Simulation summary

* hexagonal GaP, at 1.5 GPa: GFN1-xTB (tight binding) enthalpy relative to the P63/mmc structure -356.9 meV/atom
* NiAs-type AlP, at 2 GPa, started as NiAs type: PET-OMat-S (machine-learned potential) (remark: doubtful: it includes the strain energy of another functional's geometry) enthalpy relative to the P63/mmc structure -377.0 meV/atom
* rutile-type SiO₂, at 4 GPa: PBE+D3(BJ) enthalpy relative to the P63/mmc structure -178.3 meV/atom